First-principles data

revPBE predicts that chalcopyrite CuGaS₂ (remark: the highest polar mode's) has a TO phonon at Γ of 330 cm⁻¹.

r2SCAN meta-GGA predicts that 3C-SiC has a TO phonon at Γ of 799 cm⁻¹. Experimentally, it has a zone-centre TO phonon of 795 cm⁻¹ (zincblende, Raman).

HSE06+D3 gives B1 AgBr a TO phonon at Γ of 90.3 cm⁻¹. In experiments on it, the zone-centre TO phonon is 79.6 cm⁻¹ (single crystal, 298 K).

r2SCAN meta-GGA predicts that zircon-type ScPO4 [I41/amd] (remark: the highest polar mode's) has a TO phonon at Γ of 1070 cm⁻¹.

HSE06 hybrid DFT predicts that tetragonal BiOBr [P4/nmm] (remark: the highest polar mode's) has a TO phonon at Γ of 499 cm⁻¹.

r2SCAN+D4 gives zircon-type YPO₄ (remark: the highest polar mode's) a TO phonon at Γ of 1063 cm⁻¹.

HSEsol predicts that anatase (TiO₂) (remark: the highest polar mode's) has a TO phonon at Γ of 441 cm⁻¹.

PBE0 predicts that 3R-CuCrO₂ (remark: the highest polar mode's) has a TO phonon at Γ of 694 cm⁻¹.

RPBE predicts that rocksalt PbTe (remark: negative for an imaginary frequency, though too near zero to be told from a real one) has a TO phonon at Γ of -18.6 cm⁻¹. Measurements on it find a zone-centre TO phonon of 3.9 meV (far-infrared reflection).

PBE+D3 predicts that zinc-blende InSb [F-43m] has a TO phonon at Γ of 174 cm⁻¹. When InSb (F-43m) is measured, the zone-centre TO phonon is 179.8 cm⁻¹ (Raman).

r2SCAN+D3 predicts that rock-salt SnTe [Fm-3m] (remark: negative for an imaginary frequency, so the structure is unstable in this method) has a TO phonon at Γ of -34.0 cm⁻¹. Measurements on it find a zone-centre TO phonon of 3.2 meV (rock salt, 4 K).

vdW-DF-cx gives zincblende AlP [F-43m] a TO phonon at Γ of 434 cm⁻¹. In the lab, it shows a zone-centre TO phonon of 439 cm⁻¹ (sphalerite, 298 K).

HSE06 hybrid DFT predicts that zircon-type LuVO4 [I41/amd] (remark: the highest polar mode's) has a TO phonon at Γ of 832 cm⁻¹.

r2SCAN+D3 predicts that zinc-blende ZnSe [F-43m] has a TO phonon at Γ of 210 cm⁻¹. In experiments on it, the zone-centre TO phonon is 213 cm⁻¹.

PBE+U predicts that magnetite (Fe₃O₄) [Fd-3m] (remark: the highest polar mode's) has a TO phonon at Γ of 622 cm⁻¹.

vdW-DF-cx predicts that rock-salt SrO [Fm-3m] has a TO phonon at Γ of 213 cm⁻¹. In experiments on it, the zone-centre TO phonon is 229 cm⁻¹.